Calculated properties

Compound	Space group	Functional	Formation energy [eV atom⁻¹]
nickel iridium germanide Ni₃IrGe₂	No. 26	r2SCAN	-0.2